PbCaZrTiO6 (I-4); SevenNet-l3i5+D3(BJ) (machine-learned potential) (remark: doubtful: the cell and its end members may not have kept one structure); mixing energy relative to PbCaTi2O6 and PbCaZr2O6 in the I-42m structure 3.301 meV/atom
tetragonal LuSH (P4/nmm, #129), neutral interstitial H, 24-atom supercell, referenced to the pure elements; r²SCAN+D3(BJ) (remark: doubtful: the cell, or its vacuum, may be too small for this result); defect formation enthalpy ΔHf 2.18 eV
orthorhombic ordered TiGe0.5Si1.5 (C222, #21), neutral Ti vacancy defect (site 3 of 3), supercell of 24 atoms; DFT-r2SCAN; density of states within about 0.4 eV of the Fermi energy 0.418 states/eV per atom
orthorhombic hafnium germanate (Cmmm, #65); DFT-PBE (remark: doubtful); lattice parameter a 6.564 Å
orthorhombic ordered PtGe0.5Si0.5 (Pmc2_1, #26), neutral antisite Si on the Ge sublattice, 32-atom supercell, referenced to the pure elements; DFT-r2SCAN; defect formation enthalpy ΔHf -0.52 eV
arsenic(III) iodide, Cd incorporated on the As sublattice in a sheet, 1-in-8 replacement; DFT (LDA) (remark: doubtful: it includes the strain energy of another functional's geometry); energy of substitution -0.03 eV
α-molybdenum diboride; rSCAN; density of states within about 0.4 eV of the Fermi energy 0.464 states/eV per atom
monoclinic SnGe2O6 (C2/c, #15), (001) surface, thickness t = 10.6 Å; DFT-PBE; ionization potential 7.20 eV
In5Sb3 (I4/mmm); PET-OMAD-S (machine-learned potential); V/N 26.1 Å3/atom
Ge3Si7 (P1), neutral Ge vacancy (site 2 of 3), 30-atom cell; DFT-PBE (remark: doubtful); net spin magnetisation per cell 0.167 μ_B; maximum local spin moment 0.028 μ_B
Rb3Bi (P63/mmc), (0001) surface, 17.4 Å film; DFT-r2SCAN; CBM depth below vacuum 1.84 eV
niobium mononitride, slab model of the (10-10) surface, thickness ~8 Å, Zr replacing the outermost Nb atoms; DFT-PBE; density of states within about 0.2 eV of the Fermi energy 0.419 states/eV per atom
monoclinic IrCoGe2 (P2_1, #4), (100) surface, thickness t = 14.2 Å; PET-OMat-S (machine-learned potential); E_surf 1.32 J/m^2
cubic elemental silicon (Ia-3, #206), (001) surface, d_slab = 6.7 Å, hydrogen termination; optB86b-vdW; CBM depth below vacuum 3.77 eV
cobalt disilicide, slab model of the (111) surface, thickness ~12 Å, Cu replacing the outermost Si atoms; DFT-PBE (remark: doubtful); thickness d from the bottommost to the topmost atom 10.73 Å
orthorhombic SnWO5 (Pmc2_1, #26); DFT-PBE; E_form -1.77 eV/atom
orthorhombic MgSn3O4 (Pmm2, #25), neutral O vacancy defect (next to 2 Mg and 2 Sn), supercell of 32 atoms; r²SCAN+D3(BJ); mean outward relaxation of the nearest neighbours around the defect 0.007 Å; largest displacement magnitude among host-lattice atoms 0.140 Å
trigonal WMo3Se3Te5 (P3m1, #156), neutral Se vacancy defect (site 3 of 3), supercell of 36 atoms; rev-vdW-DF2; mean outward relaxation of the nearest neighbours around the defect 0.229 Å; largest displacement magnitude among host-lattice atoms 0.376 Å
iridium dioxide, slab model of the (100) surface, thickness ~11 Å, S replacing the outermost O atoms; r²SCAN+SOC; density of states within about 0.2 eV of the Fermi energy 0.574 states/eV per atom
Sc4SeTe5 (Cm), sheet, 1 layer; vdW-DF (remark: doubtful: it includes the strain energy of another functional's geometry); E_form -1.15 eV/atom
hexagonal ordered Hf0.5Zr0.5N (P-6m2, #187), neutral N vacancy defect, supercell of 36 atoms; DFT-PBEsol; density of states within about 0.4 eV of the Fermi energy 0.275 states/eV per atom
rhombohedral InAlO3 (R3c, #161); RPBE (remark: doubtful: it includes the strain energy of another functional's geometry); E_form -2.01 eV/atom
VCoNiSi6 (I4mm), (100) surface, 7.2 Å film; PET-OMat-S (machine-learned potential); E_surf 1.41 J/m^2
triclinic ordered SnSe1.25S0.75 (P1, #1); DFT-PBEsol; hole conductivity effective mass (directional harmonic mean) 0.419 m_0; mixing energy relative to SnS2 and SnSe2 in the I-42d structure 2.170 meV/atom